Bi4O2(SO4)S3 (P-1)
functional: r2SCAN+rVV10
volume: 17.8 Å³ per atom

orthorhombic cesium lanthanum germanide CsLaGe (Pnma)
functional: DFT (r2SCAN)
volume: 36.7 Å³ per atom

Rb3NiO2 (P41212)
functional: DFT (r2SCAN)
volume: 23.8 Å³ per atom

tetragonal intermetallic NbFe<sub>2</sub>Au<sub>7</sub> (P4/nmm)
functional: DFT (r2SCAN)
volume: 16.4 Å³ per atom

MnZrSe3 (P21/m)
functional: r2SCAN+rVV10
volume: 23.2 Å³ per atom

monoclinic K<sub>2</sub>Fe<sub>2</sub>VO<sub>5</sub>(PO<sub>4</sub>) (C2/m)
functional: r2SCAN+U
volume: 14.8 Å³ per atom

orthorhombic Mg<sub>2</sub>(BO<sub>3</sub>)(OH) (Pna2<sub>1</sub>)
functional: r2SCAN+rVV10
volume: 8.7 Å³ per atom

triclinic Ca<sub>2</sub>Cu<sub>3</sub>Mn<sub>3</sub>Ti<sub>2</sub>Tc<sub>6</sub>O<sub>24</sub> (P1)
functional: r2SCAN+U
volume: 10.7 Å³ per atom

rhombohedral CuBO<sub>3</sub> (R-3c)
functional: DFT (r2SCAN)
volume: 8.5 Å³ per atom

monoclinic Ca<sub>4</sub>Y<sub>4</sub>Mn<sub>2</sub>Fe<sub>2</sub>GaZr<sub>3</sub>O<sub>24</sub> (Cc)
functional: DFT (r2SCAN)
volume: 11.7 Å³ per atom

rhombohedral KSr<sub>5</sub>Ru<sub>3</sub>Ta<sub>2</sub>O<sub>18</sub> (R3)
functional: DFT (r2SCAN)
volume: 12.8 Å³ per atom

trigonal indium zirconium nitride InZrN (P3m1), spin-unpolarized
functional: DFT (r2SCAN)
volume: 16.8 Å³ per atom

orthorhombic thorium beryllium silicide Th<sub>5</sub>Be<sub>3</sub>Si<sub>3</sub> (Amm2)
functional: DFT (r2SCAN)
volume: 21.9 Å³ per atom

monoclinic Li<sub>2</sub>Mg<sub>4</sub>BiSbTe<sub>2</sub> (Cm)
functional: r2SCAN+rVV10
volume: 28.4 Å³ per atom

CoWO3(CO3) (Pc)
functional: r2SCAN+U+rVV10
volume: 10.6 Å³ per atom

HfZn (Pm-3m), no spin
functional: DFT (r2SCAN)
volume: 17.6 Å³ per atom

Cu7ZnO6 (C2/m)
functional: r2SCAN+U
volume: 12.1 Å³ per atom

hexagonal molybdenum iron ruthenium silicide Mo<sub>2</sub>FeRu<sub>2</sub>Si (P-6m2)
functional: DFT (r2SCAN)
volume: 14.0 Å³ per atom

monoclinic lanthanum nickel oxide LaNiO<sub>2</sub> (C2/m)
functional: r2SCANh
volume: 18.0 Å³ per atom

triclinic gold ruthenium oxide Au<sub>2</sub>RuO<sub>6</sub> (P-1)
functional: DFT (r2SCAN)
volume: 15.4 Å³ per atom

tetragonal Fe<sub>5</sub>SiB<sub>2</sub> (I4/mcm)
functional: DFT-PBEsol
volume: 9.3 Å³ per atom

orthorhombic gallium titanium nitride GaTiN<sub>2</sub> (Amm2)
functional: DFT (r2SCAN)
volume: 10.5 Å³ per atom

monoclinic copper gallium oxide CuGaO<sub>3</sub> (P2<sub>1</sub>/c)
functional: DFT (r2SCAN)
volume: 9.5 Å³ per atom

monoclinic TiRuTeO<sub>7</sub> (P2<sub>1</sub>/c)
functional: r2SCAN+rVV10
volume: 11.0 Å³ per atom